Pb2SrCaS4 in P2/m
functional: evGW@r2SCAN
computed minimum direct band gap: 2.787 eV

TaC in P63/mmc, No. 194
functional: SCAN
computed energy gap: 0.00 eV

Cd3HgZn4S8 in R3m, No. 160
functional: DFT (PBEsol)
harmonic mean of the directional hole effective masses: 0.416 m₀

Hf2TiCrN4 in Pmm2, +0.8% biaxial strain in the (100) plane
functional: SevenNet-l3i5 (machine-learned potential)
E_strained − E_unstrained: 1.520 meV/atom
average in-plane stress (σ_xx + σ_yy)/2 (tensile > 0): 2.853 GPa

Ir2TeSeF2 in P3m1, No. 156, P3m1 ordering, 25% unlike pairs
functional: HSE06 hybrid DFT
computed energy gap: 0.00 eV

Li2MgI4 in Cmmm, No. 65
functional: r2SCAN meta-GGA
mean atomic volume: 30.8 Å^3/atom

cubic perovskite SrHfO3
functional: DFT (PBEsol)
mean atomic volume: 13.7 Å^3/atom

In4AlPAs4 in Cm, No. 8
functional: DFT (PBEsol)
mean atomic volume: 26.4 Å^3/atom

PbH4O2Br2 in C2/m, No. 12
functional: DFT (PBEsol)
remark: without LO-TO splitting
maximum zone-center phonon frequency (no LO-TO splitting): 3448 cm⁻¹

SrGeF in R-3m
functional: DFT (PBEsol)
harmonic mean of the directional hole effective masses: 0.970 m₀
shear modulus (VRH average): 36.28 GPa
aggregate Young's modulus Y (VRH): 90.45 GPa
Poisson's ratio from the Hill-averaged bulk and shear moduli: 0.247
longitudinal wave velocity of the polycrystalline aggregate: 4.723 km/s

V4N in Pm-3m, No. 221
functional: DFT (PBEsol)
ΔH_f: -0.55 eV per atom

Pd5Zn3 in Cmmm, No. 65
functional: r2SCAN meta-GGA
cell parameter a: 6.848 Å
b-axis lattice constant: 8.221 Å
c-axis lattice parameter: 4.073 Å
density: 10.55 g cm⁻³
⟨d_NN⟩: 2.620 Å
shortest Pd nearest-neighbour distance: 2.539 Å